First-principles data

With PBEsol+DMFT, we obtain for TiCo$_{2}$Al$_{2}$ [R3m, #160] (-2% uniaxial strain along [0001]) a maximum PM-phase persistent d-shell moment of 0.383 μ_B, a largest instantaneous d-shell magnetic moment of 1.647 μ_B and a m*/m$_{band}$ of 1.568.

With PBEsol+DMFT, we obtain for Mo$_{2}$GaC MAX phase a maximum PM-phase persistent d-shell moment of 0.115 μ_B, a largest instantaneous d-shell magnetic moment of 1.747 μ_B and a m*/m$_{band}$ of 1.096.

Calculations on Co$_{3}$Pd [Pmmn, #59] with PBEsol+DMFT yield a maximum PM-phase persistent d-shell moment of 1.071 μ_B, a largest instantaneous d-shell magnetic moment of 1.705 μ_B and a m*/m$_{band}$ of 2.758.

With PBEsol+DMFT, we obtain for HfZrIr2Co2In2 [P-4m2] a maximum PM-phase persistent d-shell moment of 0.802 μ_B, a largest instantaneous d-shell magnetic moment of 1.552 μ_B and a m*/m$_{band}$ of 2.465.

Calculations on HfNbCSn [P-3m1, #164] with PBEsol+DMFT yield a maximum PM-phase persistent d-shell moment of 0.000 μ_B, a largest instantaneous d-shell magnetic moment of 1.699 μ_B and a m*/m$_{band}$ of 1.042.

Calculations on Co$_{4}$RhNi [P-6m2, #187] with PBEsol+DMFT yield a maximum PM-phase persistent d-shell moment of 0.822 μ_B, a largest instantaneous d-shell magnetic moment of 1.633 μ_B and a m*/m$_{band}$ of 2.144.

With PBEsol+DMFT, we obtain for TiNb$_{2}$Mn$_{3}$ [P4/mmm, #123] a maximum PM-phase persistent d-shell moment of 0.260 μ_B, a largest instantaneous d-shell magnetic moment of 1.886 μ_B and a m*/m$_{band}$ of 1.361.

With PBEsol+DMFT, we obtain for Ti$_{3}$Sn [Pm-3m, #221] a maximum PM-phase persistent d-shell moment of 0.374 μ_B, a largest instantaneous d-shell magnetic moment of 1.699 μ_B and a m*/m$_{band}$ of 1.350.

Calculations on Ti$_{2}$Ag [Fmmm, #69] with PBEsol+DMFT yield a maximum PM-phase persistent d-shell moment of 0.088 μ_B, a largest instantaneous d-shell magnetic moment of 1.678 μ_B and a m*/m$_{band}$ of 1.178.

With PBEsol+DMFT, we obtain for Zr$_{3}$Co$_{3}$Zn$_{2}$Hg [Amm2, #38] (Amm2 order with 50% unlike pairs) a maximum PM-phase persistent d-shell moment of 0.511 μ_B, a largest instantaneous d-shell magnetic moment of 1.448 μ_B and a m*/m$_{band}$ of 1.375.

Calculations on Mg$_{2}$NiGaO$_{6}$ [R3, #146] (+1% biaxial strain in the (0001) plane, other dimensions held) with PBEsol+DMFT yield a maximum PM-phase persistent d-shell moment of 0.078 μ_B, a largest instantaneous d-shell magnetic moment of 1.210 μ_B and a m*/m$_{band}$ of 1.049.

With PBEsol+DMFT, we obtain for LaCoGeN [P4/nmm] a maximum PM-phase persistent d-shell moment of 0.174 μ_B, a largest instantaneous d-shell magnetic moment of 1.399 μ_B and a m*/m$_{band}$ of 1.288.